At the r2SCAN+U level, tetragonal Rb2NiO2 [I4/mmm] shows a crystallographic density Dx of 3.85 g/cm^3 and a formation energy ΔEcp relative to the most competing phases of -57 meV/atom.
At the DFT (r2SCAN) level, tetragonal Zr2Cu2Ga3 [I4/mmm] shows a crystallographic density Dx of 7.58 g/cm^3, a formation energy ΔEcp relative to the most competing phases of 290 meV/atom, an energy of cohesion of 4.18 eV/atom and a D(EF) of 0.50 per eV per atom.
According to r2SCAN+U, triclinic CaFeAsO5 [P-1] has a crystallographic density Dx of 4.57 g/cm^3.
According to DFT (r2SCAN), tetragonal Pr2CoAl4Si2 [I4/mmm] has a crystallographic density Dx of 4.85 g/cm^3, a formation energy ΔEcp relative to the most competing phases of 42 meV/atom and a D(EF) of 0.29 per eV per atom.
According to r2SCAN+rVV10, monoclinic Ta5S8 [C2/m] has a crystallographic density Dx of 8.26 g/cm^3, a formation energy ΔEcp relative to the most competing phases of 35 meV/atom, an energy of cohesion of 6.32 eV/atom and a D(EF) of 0.19 per eV per atom.
According to r2SCAN+U, thortveitite-type Mn2P2O7 has a crystallographic density Dx of 3.71 g/cm^3 and a formation energy ΔEcp relative to the most competing phases of -30 meV/atom. In the lab, it shows a density of 3.71 g/cm³.
According to DFT (r2SCAN), monoclinic Ca3La4O9 [Cc] has a crystallographic density Dx of 5.69 g/cm^3, a formation energy ΔEcp relative to the most competing phases of 70 meV/atom and an energy of cohesion of 6.41 eV/atom.
According to DFT (r2SCAN), tetragonal TiZnGa2 [P4/mmm] has a crystallographic density Dx of 7.07 g/cm^3, a formation energy ΔEcp relative to the most competing phases of -8 meV/atom, an energy of cohesion of 3.37 eV/atom and a D(EF) of 0.26 per eV per atom.